Computed values

PBEsol ΔSCF on r²SCAN+rVV10 geometries run on Si(100)-(2×1):H with H–Si–Si–H dimers, Si atom (in C6H15O3Si; bonded to 3 O, and to Si of the surface) of the adsorbed product of the step Si-H* + Si(OEt)4 → Si-Si(OEt)3* + EtOH, coverage = 0.85/nm2 (remark: its lab check passed, but had no case like this; the product may have lower forms) finished: Si 2p3/2 core-electron binding energy (CEBE) from the adsorbate-free substrate's vacuum level on a scale anchored to one measured line = 105.86 eV, ΔBE(Si 2p3/2) vs. the substrate peak = 1.87 eV
r²SCAN ΔSCF on r²SCAN+rVV10 geometries run on α-cristobalite SiO2(101) surface with 2.4 OSi(CH3)3 and 2.4 OH groups per nm², surface Si atom (bonded to O and 2 C, and to Cl of the adsorbate; 1.4 Å below the adsorbate-free surface's top heavy atom) beside reacted BCl3 (split into CH3BCl2 (with CH3 from the slab, with no bond to the surface) and Cl (on Si)), coverage = 0.61/nm2 (remark: its lab check passed, but had no case like this; one of several forms of this termination; other products may be lower) finished: Si 2p3/2 core-electron binding energy (CEBE) from the adsorbate-free substrate's vacuum level on a scale anchored to one measured line = 106.68 eV, ΔBE(Si 2p3/2) vs. the substrate peak = -1.16 eV, initial-state term of ΔE_B(Si 2p3/2) relative to the substrate line = -0.82 eV, relaxation contribution to the Si 2p3/2 chemical shift with respect to the substrate peak = -0.34 eV